* a-InGaO (In:Ga = 1:1), O atom (neighbours Ga at 1.87 Å (which has 4 O), Ga at 1.94 Å (5 O), In at 2.23 Å (7 O), In at 2.29 Å (6 O)), defect-free, quenched sample 4, 1 eV broadening, energy scale calibrated to ZnO's measured peak: r2SCAN with half a core hole (remark: such values missed their lab check; a learned potential made the glass) O K-edge absorption onset at a cross section of 0.25 Mb 532.87 eV, O K-edge absorption centroid position in the 528–548 eV window 538.88 eV, O K-edge XAS peak position (1st of 3 peaks) 535.1 eV, O K-edge absorption peak energy (2nd of 3 peaks) 538.1 eV, energy position of peak 3 of 3 in the O K-edge absorption spectrum 542.5 eV
* Zr-substituted perovskite CaTiO$_3$ (2 Zr on Ti sites per 8 formula units), one quasi-random cell, stress-free, space group P1: GGA-PBEsol (remark: not checked against measurements; functionals give different space groups) lowest Γ-point optical phonon frequency (40-atom cell, no LO-TO splitting) 44 1/cm, highest long-wavelength optical phonon frequency (40-atom cell, no longitudinal-transverse splitting) 798 1/cm
* InGaZnO4 (P2/m), Zn on In's site, Ga and Zn ordered in rows, charge 0, spin 1/2, on the In site with 6 O at a mean 2.19 Å, about C2h symmetry, nucleus: O with 2 Ga at 1.90 Å and 1 Zn at 2.00 Å, 3.01 Å from the atom with the most spin, mean of 4 alike: DD-PBE0 on HSE06 geometries ¹⁷O Fermi contact term -1.06 MHz, electron–nuclear dipolar coupling constant T for ¹⁷O (A∥ = A$_{iso}$ + 2T) -2.29 MHz, oxygen-17 quadrupole coupling constant (QCC) 5.18 MHz, site spin magnetisation (Voronoi-cell integration) 0.012 electrons
* aqueous-phase [MoF$_2$(OH)$_3$(H$_2$O)]−, octahedral, triplet: B3LYP-D4/C-PCM with 12 explicit outer waters d$_{avg}$(Mo–F) 2.050 Å, average Mo–OH bond length 1.953 Å, average molybdenum–water bond length 2.332 Å, number of H-bonds donated to outer-shell waters 5, number of hydrogen bonds donated to the solute by outer-shell water molecules 9
* HfO$_2$:(Sc,F) in the polar Pca2₁ phase, 3.12% cation-site Sc and 1.56% anion-site F, stress-free, one quasi-random Hf31ScO63F cell, uniform polarization reversal with oxygen crossing the cation planes, through Pbcm: r²SCAN (remark: not checked against measurements) energy barrier for polarization reversal 176.3 meV per formula unit, energy difference between the reversed and initial states at fixed dopant positions 0.0 meV per formula unit, half the switched polarization along c 68.3 μC/cm²
* layered hexagonal (held flat) Al0.83Sc0.17N with Gd on 8.33% of the cation sites, stress-free, one quasi-random Al36Sc8Gd4N48 cell: r²SCAN (remark: not checked against measurements) energy difference from the wurtzite phase, E − E$_{wurtzite}$ 180.2 meV per formula unit
* dissociative ionization of gaseous Co(SiH$_3$)(CO)$_2$ by electron impact to give Co(CO)$_2$ + SiH$_3$⁺ + 2 e⁻: CCSD(T)//ωB97X-D3(BJ) (remark: not checked against measurements; a ground state's spin is unsure) thermochemical onset at 0 K 9.80 eV
* Si-for-Ru substitution at the Σ7 (321)[$\bar{1}$11] STGB of CsCl-type RuAl, most stable site, one solute atom per 1.00 nm²: r²SCAN smallest Si-Al spacing around the Si solute 2.52 Å, smallest Si-Ru spacing around the Si solute 2.53 Å, Bader partial charge of the Si impurity atom -0.92 e, Voronoi atomic volume of segregated Si 13.2 Å³
* MoCl$_3$ + Cl⁺ + 2e⁻ channel in the electron ionization of gas-phase MoCl$_4$: B2GP-PLYP-D3(BJ)//ωB97X-D3(BJ) (remark: not checked against measurements) thermochemical onset at 0 K 16.37 eV
* InP (001) (clean, 2x4 mixed-dimer reconstruction), reaction Al(CH3)3(g) → Al(CH3)2* + CH3* (dissociative adsorption; Al(CH3)2 goes to the P atom and CH3 to the In atom) at the two atoms of one dimer (bare In and bare P), 2.77 nm² cell: r2SCAN+rVV10 Bader charge on the reacting In atom in the transition state 0.61 e, Bader charge on the reacting P atom in the transition state -1.35 e, Bader charge on the reacting Al atom in the transition state 2.31 e, Bader charge on the reacting C atom in the transition state -0.45 e
* clean Ru(0001) surface, C atom (in C4CrO4; bonded to O and Cr; one of 2 alike) of reacted Cr(CO)6 (split into C4CrO4 (on Ru) and 2 × CO (on Ru)), coverage 0.99 per nm²: r2SCAN ΔSCF on r2SCAN+rVV10 geometries (remark: not checked against measurements; other products may be lower) ΔBE(C 1s) vs. C bonded to O and Cr in Cr(CO)$_6$(g), bare-surface work function added -3.21 eV, initial-state part of the C 1s shift (relative to C bonded to O and Cr in gaseous Cr(CO)6, after adding the adsorbate-free surface's work function) -0.73 eV, final-state (screening) part of the C 1s shift (relative to C bonded to O and Cr in gaseous Cr(CO)6, after adding the adsorbate-free surface's work function) -2.48 eV
* SiH$_3$-covered Mo(111), 1.2 nm² cell: rev-vdW-DF2 (remark: lies above a mixture of thinner and denser layers in rev-vdW-DF2) adlayer formation energy per adsorbate at 1.7/nm², with gaseous SiH$_4$ and H$_2$ as reference states -2.69 eV, adlayer formation energy per adsorbate at 2.5/nm², with gaseous SiH$_4$ and H$_2$ as reference states -2.78 eV, adlayer formation energy per adsorbate at 3.3/nm², with gaseous SiH$_4$ and H$_2$ as reference states -2.86 eV, adlayer formation energy per adsorbate at 4.2/nm², with gaseous SiH$_4$ and H$_2$ as reference states -2.88 eV
* V_Si on the Si/Ti-terminated (10$\bar{1}$1) surface of Mn$_5$Si$_3$-type Ti$_5$Si$_3$, ideal cut, lowest-energy termination: GGA-PBEsol (remark: the same calculation in r2SCAN missed its lab check on pure metals' adatoms; a lower path may exist; uses lower magnetic states in which it wasn't relaxed) migration energy barrier in the [010] direction 2.08 eV, Q$_∥$ (E$_f$ + E$_m$) for diffusion parallel to [010], stoichiometric crystal at 300 °C 2.38 eV, migration energy E$_m$ for motion across [010] 2.25 eV, Q$_⊥$ (E$_f$ + E$_m$) for diffusion perpendicular to [010], stoichiometric crystal at 300 °C 2.55 eV
* amorphous Ta$_2$O$_5$ surface with an OH density of 4.7 nm⁻², reaction [C6H5N]H* + Ru(EtCp)2 → [C6H5N]Ru(EtCp)* + EtCpH (Ru(EtCp)2 = bis(ethylcyclopentadienyl)ruthenium) at a full inhibitor layer of aniline (bound by aniline + OH* → C6H6N* + H2O; 3.9 per nm²), 1.27 nm² cell: HSE06-D3(BJ)//r2SCAN+rVV10 (remark: not checked against measurements; a higher saddle may lie on the way; a spectator ligand has slipped on or left its metal; an unconfirmed saddle; one patch of a glass that a learned potential made; the slab has a lower form) apparent barrier (transition state vs. separated reactants) 3.36 eV, energy barrier with respect to the adsorbed state 4.16 eV
* gaseous ReBr: PBE0-D3(BJ) (remark: a ground state's spin is unsure) energy of the septet relative to the quintet -28.2 kJ/mol
* fluorinated β-Ga2O3(010), with 11.6 F per nm², reaction Ga(CH3)2* + F* → Ga vacancy + GaF(CH3)2(g) at a top Ga atom (originally bonded to 3 F and 2 O), 1.37 nm² cell: rev-vdW-DF2//r2SCAN+rVV10 (remark: not checked against measurements; a state may be metastable; the surface is metastable, as it has a lower form) E$_{des}$ of the etch product 2.83 eV